First-principles data

| Compound | Case | Functional | Remark | Result |
|---|---|---|---|---|
| hydroxylated α-cristobalite SiO2(101) (single silanols, 4.9 OH/nm²) | C atom (in C7H12NOZr; bonded to H, 2 C and Zr; one of 5 alike) of the adsorbed product of the step O-Zr(C5H5)(NMe2)2* + H2O → O-Zr(C5H5)(NMe2)(OH)* + HNMe2 (earlier: ZrCp(NMe2)3 binds at O-H and loses NMe2 as HNMe2), surface concentration Γ = 0.61 nm⁻² | PBEsol ΔSCF on r2SCAN+rVV10 geometries | its lab check passed, but had no case like this; the product may have lower forms | C 1s XPS peak position on a binding-energy scale zeroed at the adsorbate-free surface's vacuum level and calibrated with one measured line 290.25 eV |
| clean Ir(111) surface | C atom (bonded to 2 H, C and Al, and to Ir of the surface) of intact adsorbed AlEt3, surface concentration Γ = 0.98 nm⁻² | PBEsol ΔSCF on r2SCAN+rVV10 geometries | its lab check passed, but had no case like this; partly dissociated, with a bond stretched by over 18% | C 1s core-electron binding energy (CEBE) from EF on a scale anchored to one measured line 284.09 eV |
| pristine p(2×2)-reconstructed Si(100) with buckled dimers | C atom (bonded to 3 H and C; one of 2 alike) of intact adsorbed acetone, surface concentration Γ = 0.85 nm⁻² | PBEsol ΔSCF on r2SCAN+rVV10 geometries | - | C 1s XPS peak position on a binding-energy scale zeroed at the adsorbate-free surface's vacuum level and calibrated with one measured line 289.43 eV |
| β-Si3N4(0001) with 6.0 NH2 and 6.0 NH per nm² | C atom (in C10H14IrO4; bonded to O and 2 C; one of 4 alike) of the adsorbed product of the step N-H* + Ir(acac)3 → N-Ir(acac)2* + Hacac, coverage 0.67 per nm² | r2SCAN ΔSCF on r2SCAN+rVV10 geometries | its lab check passed, but had no case like this; the product may have lower forms; less sure, as electrons probably drifted into a level that the hole pulls down | C 1s XPS peak position on a binding-energy scale zeroed at the adsorbate-free surface's vacuum level and calibrated with one measured line 290.61 eV |
| HfO2(-111) (monoclinic, hydroxylated, 2.3 terminal OH nm⁻² + 2.3 bridging OH nm⁻²) | C atom (in C6H15HfN2; bonded to 3 H and C; C-C 1.51 Å) of the adsorbed product of the step O-Hf(NEtMe)3* → O-Hf(NEtMe)(NMeCHMe)* + HNEtMe (earlier: Hf(NEtMe)4 binds at O-H and loses NEtMe as HNEtMe), surface concentration Γ = 0.76 nm⁻² | r2SCAN ΔSCF on r2SCAN+rVV10 geometries | its lab check passed, but had no case like this; the product may have lower forms | C 1s XPS peak position on a binding-energy scale zeroed at the adsorbate-free surface's vacuum level and calibrated with one measured line 289.57 eV |
| clean Co(0001) surface | C atom (bonded to O and Mo, and to 3 Co of the surface; one of 2 alike) of intact adsorbed Mo(CO)6, surface concentration Γ = 1.19 nm⁻² | PBEsol ΔSCF on r2SCAN+rVV10 geometries | its lab check passed, but had no case like this; at best metastable, as a reacted form is lower | C 1s core-electron binding energy (CEBE) from EF on a scale anchored to one measured line 285.38 eV |
| clean RuAl(110) surface | C atom (bonded to H and 2 O, and to Ru of the surface) of intact adsorbed HCOOH, surface concentration Γ = 1.00 nm⁻² | RPBE ΔSCF on r2SCAN+rVV10 geometries | its lab check passed, but had no case like this; at best metastable, as a reacted form is lower | C 1s core-electron binding energy (CEBE) from EF on a scale anchored to one measured line 286.56 eV |
| pristine p(2×2)-reconstructed Ge(100) with buckled dimers | C atom (bonded to 3 H and C) of intact adsorbed EtOH, surface concentration Γ = 0.78 nm⁻² | PBEsol ΔSCF on r2SCAN+rVV10 geometries | - | C 1s XPS peak position on a binding-energy scale zeroed at the adsorbate-free surface's vacuum level and calibrated with one measured line 290.42 eV |
| clean TiN(100) surface | C atom (bonded to 3 H and S) of intact adsorbed MeSH, surface concentration Γ = 0.86 nm⁻² | PBEsol ΔSCF on r2SCAN+rVV10 geometries | its lab check passed, but had no case like this | C 1s core-electron binding energy (CEBE) from EF on a scale anchored to one measured line 286.28 eV |
| clean Ru(0001) surface | C atom (in C3NiO3; bonded to O and Ni) of the adsorbed product of the step Ni(CO)4 → Ni(CO)3* + CO*, surface concentration Γ = 0.99 nm⁻² | RPBE ΔSCF on r2SCAN+rVV10 geometries | its lab check passed, but had no case like this; the product may have lower forms | C 1s core-electron binding energy (CEBE) from EF on a scale anchored to one measured line 285.62 eV |
| clean (0001)-oriented α-Al2O3 surface | C atom (bonded to 4 F) of intact adsorbed CF4, surface concentration Γ = 0.73 nm⁻² | r2SCAN ΔSCF on r2SCAN+rVV10 geometries | its lab check passed, but had no case like this; less sure, as electrons probably drifted into a level that the hole pulls down | C 1s XPS peak position on a binding-energy scale zeroed at the adsorbate-free surface's vacuum level and calibrated with one measured line 301.52 eV |
| gaseous carbon monoxide (CO) | C atom (bonded to O), free molecule | HSE06 ΔSCF on r2SCAN+rVV10 geometries | - | C 1s core ionization energy (vacuum-level reference, calibrated using one measured peak) 296.51 eV; ΔEB(C 1s) relative to C bound to 4 H in CH4(g) 5.67 eV |
| clean MgO(100) surface | C atom (bonded to 3 H and Si; one of 3 alike) of intact adsorbed SiMe3(NMe2), surface concentration Γ = 0.71 nm⁻² | HSE06 ΔSCF on r2SCAN+rVV10 geometries | its lab check passed, but had no case like this | C 1s XPS peak position on a binding-energy scale zeroed at the adsorbate-free surface's vacuum level and calibrated with one measured line 289.24 eV |
| gaseous diethylzinc (ZnEt2) | C atom (bonded to 3 H and C; one of 2 alike), free molecule | HSE06 ΔSCF on r2SCAN+rVV10 geometries | its lab check passed, but lacked some of these elements | C 1s core ionization energy (vacuum-level reference, calibrated using one measured peak) 290.37 eV; ΔEB(C 1s) relative to C bound to 4 H in CH4(g) -0.47 eV |
| amorphous InGaZnO4 with 6.9 OH groups/nm² | C atom (in C2H6Si; bonded to 3 H and Si; C-Si 1.86 Å) of the adsorbed product of the step O-H* + O-SiMe2(NMe2)* → (O)2SiMe2* + HNMe2 (earlier: SiMe2(NMe2)2 binds at O-H and loses NMe2 as HNMe2), surface concentration Γ = 0.86 nm⁻² | PBEsol ΔSCF on r2SCAN+rVV10 geometries | its lab check passed, but had no case like this; one small patch, and a learned potential made the glass; the surface is metastable, as it has a lower form; the product may have lower forms | C 1s XPS peak position on a binding-energy scale zeroed at the adsorbate-free surface's vacuum level and calibrated with one measured line 288.80 eV |
| bare Cu(111) | C atom (bonded to 3 H and In; one of 3 alike) of intact adsorbed InMe3, coverage 1.14 per nm² | r2SCAN ΔSCF on r2SCAN+rVV10 geometries | its lab check passed, but had no case like this; at best metastable, as a reacted form is lower | C 1s core-electron binding energy (CEBE) from EF on a scale anchored to one measured line 282.58 eV |
| clean Mo(110) surface | C atom (bonded to H, 2 C and Mo, and to Mo of the surface; C-C 1.44 to 1.48 Å, C-Mo 2.40 Å, C-surface Mo 2.55 Å; one of 2 alike) of intact adsorbed Mo(C6H6)2, surface concentration Γ = 0.89 nm⁻² | PBEsol ΔSCF on r2SCAN+rVV10 geometries | its lab check passed, but had no case like this; partly dissociated, with a bond stretched by over 18%; at best metastable, as a reacted form is lower | C 1s core-electron binding energy (CEBE) from EF on a scale anchored to one measured line 284.58 eV |
| gaseous (di-sec-butylamino)silane (SiH3(NsBu2)) | C atom (bonded to 3 H and C; C-C 1.52 Å; one of 2 alike), free molecule | PBEsol ΔSCF on r2SCAN+rVV10 geometries | - | C 1s core ionization energy (vacuum-level reference, calibrated using one measured peak) 290.31 eV; ΔEB(C 1s) relative to C bound to 4 H in CH4(g) -0.53 eV |
| pristine (010) facet of Pnma NiSi (smallest lattice constant b) | C atom (in CH3; bonded to 3 H, and to Si of the surface) of reacted Pt(MeCp)Me3 (split into C8H13Pt (on Si) and CH3 (on Si)), surface concentration Γ = 0.89 nm⁻² | PBEsol ΔSCF on r2SCAN+rVV10 geometries | its lab check passed, but had no case like this; the thin slab distorts; the surface is metastable, as it has a lower form; other products may be lower | C 1s core-electron binding energy (CEBE) from EF on a scale anchored to one measured line 283.67 eV |
| gaseous (1,5-cyclooctadiene)(ethylcyclopentadienyl)iridium (Ir(EtCp)(cod)) | C atom (bonded to 3 H and C), free molecule | HSE06 ΔSCF on r2SCAN+rVV10 geometries | its lab check passed, but lacked some of these elements | C 1s core ionization energy (vacuum-level reference, calibrated using one measured peak) 290.37 eV; ΔEB(C 1s) relative to C bound to 4 H in CH4(g) -0.47 eV |